optB88-vdW//r²SCAN+rVV10 gives the reaction [C6H5O]* + MoCl5 → Cl* + [C6H5O]MoCl4 at a full inhibitor layer of phenol (bound by phenol → C6H5O* + H*; 1.7 per nm²), less one molecule per cell, on amorphous Si3N4 with 4.3 NH2 and 4.3 NH per nm² (1.16 nm² cell) (remark: not checked against measurements; from a constrained structure, not a true saddle; its edge-sharing tetrahedra may be unusually reactive; its electronic state is in doubt; one patch of a glass that a learned potential made; the slab has a lower form) an activation barrier (from the adsorbed state) of 2.29 eV.
rev-vdW-DF2//r²SCAN+rVV10 predicts that the reaction O-[C6H15Si]* + HfCl4 → O-HfCl3* + [C6H15Si]Cl at a full inhibitor layer of (tert-butyl)(dimethylamino)dimethylsilane (bound by SiMe2(tBu)(NMe2) + H* → SiC6H15* + C2H7N; 2.1 per nm²) on amorphous SiO2 with 4.1 OH per nm² (1.45 nm² cell) (remark: not checked against measurements; one patch of a glass that a learned potential made; the slab has a lower form) has a transition-state energy (relative to the separated reactants) of 1.85 eV, an activation barrier (from the adsorbed state) of 2.38 eV, a reaction energy (from the separated reactants to the adsorbed products) of 0.11 eV and a reaction energy (from the separated reactants to the separated products) of 0.00 eV.
transition-state theory on rev-vdW-DF2//r²SCAN+rVV10 predicts that the reaction Si(NCO)4 → Si(NCO)3* + NCO* at a full inhibitor layer of aniline (bound by aniline → C6H6N* + ½ H2; 2.6 per nm²), less one molecule per cell, on Mo(110) (clean surface) (supercell area 1.54 nm², p_gas = 10 Pa) (remark: not checked against measurements; with estimated vibrations) has a log10 of the reverse rate constant in s⁻¹ (250 °C) of 12.3 and a log10 of the forward rate per site in s⁻¹, ignoring the reverse reaction (250 °C) of 4.2.
transition-state theory on optB88-vdW//r²SCAN+rVV10 predicts that the reaction Ru(acac)2(CO)2 → Ru(acac)(CO)2* + acac* (Ru(acac)2(CO)2 = bis(acetylacetonato)dicarbonylruthenium) on bare Co(0001) (1.47 nm² cell, gas at 10 Pa) (remark: r2SCAN+rVV10 missed its lab check on sticking probabilities; a higher saddle may lie on the way; crowded by its periodic images; the adsorbed molecule has a nearly broken bond) has a log10 of the rate constant of the reaction from the adsorbed state in s⁻¹ (250 °C) of 6.1.
transition-state theory on ωB97M-V//r²SCAN+rVV10 gives the reaction C3H4F3S* → C3H3F3 + S* + H* at a full inhibitor layer of CF3C2H4SH (bound by CF3C2H4SH + OH* → C3H4SF3* + H2O; 3.3 per nm²) on amorphous HfO2 with 6.7 OH per nm² (1.19 nm² cell) (remark: r2SCAN+rVV10 missed its lab check on layers' densities and losses; one patch of a glass that a learned potential made; the loss may only thin the layer; with estimated vibrations) a log10 of the net rate per site in s⁻¹, ignoring competing reactions (150 °C) of -12.2, a log10 of the net rate per site in s⁻¹, ignoring competing reactions (250 °C) of -7.4, a log10 of the net rate per site in s⁻¹, ignoring competing reactions (350 °C) of -4.2 and a log10 of the net rate per site in s⁻¹, ignoring competing reactions (450 °C) of -1.8.
transition-state theory on rev-vdW-DF2//r²SCAN+rVV10 predicts that tricarbonyl(trimethylenemethane)ruthenium adsorbed on bare Cu(100) (1.01 nm² cell, gas at 10 Pa) (remark: this method missed its lab check on desorption; the adsorbed molecule has a nearly broken bond) has a log10 of the equilibrium fractional coverage by the intact molecule, ignoring reactions (250 °C) of -0.5.
r²SCAN+rVV10 gives the reaction [C6H12BO2]* + HfCl4 → Cl* + [C6H12BO2]HfCl3* at a full inhibitor layer of pinacolborane (bound by HBpin → BC6H12O2* + ½ H2; 2.7 per nm²) on W(110) (clean surface) (lateral cell area: 1.48 nm²) (remark: not checked against measurements) a reaction energy (from the separated reactants to the adsorbed products) of -1.32 eV.
transition-state theory on rev-vdW-DF2//r²SCAN+rVV10 gives the reaction C3H9OSi* + H* → C3H10OSi at a full inhibitor layer of (dimethylamino)trimethylsilane (bound by SiMe3(NMe2) + H* → SiC3H9* + C2H7N; 2.8 per nm²) on w-CoO(0001) with a bridging OH density of 5.7 × 10¹⁴ cm⁻² (Co native oxide model) (lateral cell area: 1.40 nm²) (remark: r2SCAN+rVV10 missed its lab check on layers' densities and losses; the saddle may be that of another motion; this method nearly closes the oxide's gap) a Arrhenius activation energy of the forward reaction (250 °C) of 0.88 eV, a log10 of the rate constant of the forward reaction in s⁻¹ (250 °C) of 5.2 and a log10 of the reverse rate constant in s⁻¹ (250 °C) of 12.5.
rev-vdW-DF2//r²SCAN+rVV10 predicts that the reaction Ru(dmbd)(CO)2* + H2 → RuH(dmbd)(CO)2* + H* (with that H on an atom that held the fragment) on amorphous MoO3 with 4.1 OH per nm² (a model of molybdenum's native oxide), carrying the product of Ru(dmbd)(CO)3 → Ru(dmbd)(CO)2* + CO (lateral cell area: 1.46 nm²) (remark: not checked against measurements; a structure isn't fully relaxed; from a constrained structure, not a true saddle; its electronic state is in doubt; one patch of a glass that a learned potential made; the precursor's own reaction is doubtful; the reference surface relaxed to a lower form) has a transition-state energy (relative to the separated reactants) of 0.71 eV.
r²SCAN+rVV10 predicts that bis(ethylcyclopentadienyl)ruthenium adsorbed on bare NiSi(010), in the setting Pnma, whose b is the shortest axis (1.13 nm² cell) (remark: crowded by its periodic images; the adsorbed molecule has a nearly broken bond; the slab has a lower form) has a change in the cell's dipole moment on adsorption (positive if its positive end points outward) of 0.94 e Å, a change in work function on adsorption of -1.49 eV, a zero-point correction to the adsorption energy of -0.06 eV and a harmonic entropy of adsorption (250 °C, 1 bar) of -204 J/(mol K).
transition-state theory on optB88-vdW//r²SCAN+rVV10 predicts that the reaction Mo(cht)(CO)3 → Mo(cht)(CO)2* + CO* (and then CO leaves to the gas; Mo(cht)(CO)3 = tricarbonyl(cycloheptatriene)molybdenum) at a full inhibitor layer of pyridine (bound by pyridine → C5H4N* + ½ H2; 4.5 per nm²), less one molecule per cell, on TiN(100) (clean surface) (supercell area 1.78 nm², p_gas = 10 Pa) (remark: not checked against measurements; a spectator ligand has slipped on or left its metal; an unconfirmed saddle; its electronic state is in doubt; with estimated vibrations) has a log10 of the net rate per site in s⁻¹, ignoring competing reactions (150 °C) of -16.1, a log10 of the net rate per site in s⁻¹, ignoring competing reactions (250 °C) of -13.7 and a log10 of the net rate per site in s⁻¹, ignoring competing reactions (350 °C) of -12.0.
transition-state theory on r²SCAN+rVV10 predicts that the reaction [C2H3O2]* + Ru(cymene)(chd) → [C2H3O2]Ru(cymene)* + chd (Ru(cymene)(chd) = (1,3-cyclohexadiene)(p-cymene)ruthenium) at a full inhibitor layer of acetic acid (bound by AcOH → C2H3O2* + ½ H2; 7.6 per nm²) on Ru(0001) (clean surface) (supercell area 1.57 nm², p_gas = 10 Pa) (remark: not checked against measurements; a spectator ligand has slipped on or left its metal; from a constrained structure, not a true saddle; the constraint may raise the top; with estimated vibrations) has a log10 of the net rate per site in s⁻¹, ignoring competing reactions (150 °C) of -33.4, a log10 of the net rate per site in s⁻¹, ignoring competing reactions (250 °C) of -26.9 and a log10 of the net rate per site in s⁻¹, ignoring competing reactions (350 °C) of -22.8.
r²SCAN+rVV10 gives the reaction MoOCl3* + H2 → MoHCl3(OH)* on hydroxylated monoclinic ZrO2(-111), with 4.5 bridging OH per nm², carrying the product of O-H* + MoOCl4 → O-MoOCl3* + HCl (1.33 nm² cell) a length of the new H-O bond in the product of 0.96 Å and a length of the new Mo-H bond in the product of 1.66 Å.
optB88-vdW//r²SCAN+rVV10 gives the reaction Si3H8 → SiH(SiH3)2* + H* (with one of the surface's OH pulled off it and onto the Si in the product's settled form, so that the unit has no bond to the surface) on a-Al2O3 slab with 7.2 surface OH per nm² (lateral cell area: 1.11 nm²) (remark: r2SCAN+rVV10 missed its lab check on barriers; a higher saddle may lie on the way; includes a surface proton's move; one patch of a glass that a learned potential made; the slab has a lower form) an activation barrier (from the adsorbed state) of 1.57 eV.
RPBE//r²SCAN+rVV10 predicts that the reaction Ru(tmm)(CO)3 → Ru(tmm)(CO)2* + CO* (with further changes of bonds; Ru(tmm)(CO)3 = tricarbonyl(trimethylenemethane)ruthenium) on clean CoSi2(111) terminated by a Si-Co-Si trilayer (lateral cell area: 1.10 nm²) (remark: not checked against measurements; other bonds change too) has a reaction energy (from the separated reactants to the adsorbed products) of -0.59 eV.
optB88-vdW//r²SCAN+rVV10 predicts that the reaction butanal → C4H7O* + H* (by C-H scission, on the surface's metal atoms) on distorted cubic TaN(100), bare (lateral cell area: 1.54 nm²) (remark: r2SCAN+rVV10 missed its lab check on barriers; a bond of the adsorbed molecule is much longer than in the gas; a lower path may exist; a structure isn't fully relaxed; its electronic state is in doubt; the ideal slab's distortion is peculiar to this cell) has an activation barrier (from the adsorbed state) of 1.27 eV.